{"compound": "bare (110) facet of InP", "system": "band of the In-O stretch of O bonded to In and Mo (one mode per cell) at the reacting site after the step MoO2Cl2 → MoO2Cl* + Cl*, 1.5 nm² cell", "method": "r2SCAN+rVV10", "remark": "the product may have lower forms", "average length of the stretching bonds [Å]": 2.410, "bond-parallel Cartesian force constant k_∥ between the two bonded atoms [eV/Å²]": 0.0, "relative contribution of the named vibration to the band [%]": 64}
{"compound": "Mg atom occupying one Al site at a Σ11 (113)/[1-10] symmetric tilt grain boundary in Cu3Au-type Al3Sc", "system": "substituting for Al 2.6 Å from the boundary plane, one solute atom per 1.11 nm²", "method": "r²SCAN", "remark": "not checked against measurements", "solute binding energy relative to a substitutional site in bulk Al3Sc, negative if bound [eV]": 0.00}
{"compound": "diamond cubic Si", "space_group": "Fd-3m", "system": "S on Si's site next to Sb on Si's site, net spin 0 μB at charge +1 and 1 μB at charge 0", "method": "HISS", "remark": "it has rearranged away from the named sites; depends on the cell's size", "mass-weighted lattice relaxation ΔQ between the +1 and 0 charge states [amu^½ Å]": 0.49, "maximum displacement of any atom between the q = +1 and q = 0 geometries [Å]": 0.05}
{"compound": "(101)-oriented α-cristobalite SiO2 with a single-silanol surface concentration of 4.9 × 10¹⁴ cm⁻²", "system": "C atom (in C8H11O2Si; bonded to H and 2 C; one of 5 alike) of the adsorbed product of the step O-H* + SiPh(OMe)3 → O-SiPh(OMe)2* + MeOH, coverage 0.61 per nm²", "method": "PBEsol ΔSCF on r2SCAN+rVV10 geometries", "remark": "not checked against measurements; the product may have lower forms", "core-level C 1s binding-energy shift (relative to C bonded to H and 2 C in gaseous SiPh(OMe)3, a mean over 2 such atoms) [eV]": 0.26}
{"compound": "tetragonal ZrSiO4", "space_group": "I41/amd", "system": "hydrogen-fluorine pair (H_i–F_O), charge -1, spin 1/2, about C1 symmetry, nucleus: O with 1 Si at 1.61 Å and 2 Zr at 2.19 Å, 2.19 Å from the atom with the most spin, the lower in isotropic coupling's size of 2 such", "method": "r2SCAN on HSE06 geometries", "remark": "in a test radical the isotropic part was over 25% off the all-electron value", "isotropic part of the ¹⁷O hyperfine tensor [MHz]": -2.29, "anisotropic ¹⁷O hyperfine coupling constant b (A∥ = a + 2b) [MHz]": -1.40}
{"compound": "gas-phase abstraction Rh(EtCp)(cod) + CH3 → Rh(cyclo[CH2CH2CHCHCH2CHCHCH])(EtCp) + CH4", "system": "cod: 1,5-cyclooctadiene", "method": "ωB97X-D3(BJ)", "length of the newly formed C–H bond in the second product [Å]": 1.10, "Mayer bond order (MBO) of the newly formed C–H bond in the second product": 1.00, "Hirshfeld partial charge q(C) in the second product [e]": -0.17}
{"compound": "product complex of the gas-phase abstraction Al(N(CH3)2)3 + O → Al(CH3NCH2)(N(CH3)2)2 + OH", "system": "triplet", "method": "PW6B95-D3(BJ)//ωB97X-D3(BJ)", "remark": "not checked against measurements", "ΔH_298 with respect to the isolated reactants [kJ/mol]": -361.4}
{"compound": "TaB2", "space_group": "P6/mmm", "system": "Ag migration by the vacancy mechanism, on Ta's site, paired with a vacancy of Ta", "method": "r²SCAN", "Q_B(Ag, TS) from Bader charge analysis [e]": 0.08, "transition-state silver magnetic moment [μB]": 0, "relaxation volume at the saddle point [Å3]": 6.5, "nearest silver-boron distance at the transition state [Å]": 2.21, "nearest silver-tantalum distance at the transition state [Å]": 2.64}
{"compound": "amorphous GeSe2", "system": "one CO molecule", "method": "r2SCAN on r2SCAN+rVV10 geometries", "remark": "not checked against measurements; a learned potential made the glass; in some cells a lower path may be missing, or one of the path's saddles is unconfirmed, so the barrier may be too low, or what the saddle joins is unconfirmed, or the top is approximate, as no saddle converged", "median of E_TS − E_gas for permeation over 5 cells (TS: highest point of the easiest path through the glass, gas: free-gas reference state) [eV]": 0.74}
{"compound": "zinc-blende ZnS", "system": "magnesium substitutional on zinc (Mg_Zn)", "method": "HSE", "only stable charge state [e]": 0.00}
{"compound": "4H-SiC", "space_group": "P63mc", "system": "titanium-carbon pair (Ti_Si–C_Si), in its lowest form at each charge", "method": "DD-r2SCAN", "remark": "not checked against measurements", "P_min (q = 0), lowest principal value of the elastic dipole tensor P_ij (P > 0 for expansion) [eV]": -11.1, "second-largest principal component of the elastic dipole tensor for charge state 0 (positive if the defect expands the lattice) [eV]": -7.4, "largest eigenvalue of the defect force-dipole tensor at charge 0 (positive when the defect expands the lattice) [eV]": -2.4}
{"compound": "amorphous Ga-Zn oxide (Ga:Zn = 2:1)", "system": "Zn atom (bonded to 4 O; 3.68 Å from the defect) at an O vacancy holding one H (charge +1; as H on metal; the missing O was bonded to 3 Ga; nearest metals Ga at 1.6 Å, Ga at 2.2 Å, Ga at 2.7 Å, Zn at 3.2 Å and Ga at 3.5 Å)", "method": "r²SCAN", "remark": "such values missed their lab check; a learned potential made the glass; the sign means little, as η is near 1", "C_Q (e²qQ/h) of ⁶⁷Zn [MHz]": -15.7, "EFG tensor asymmetry": 0.94}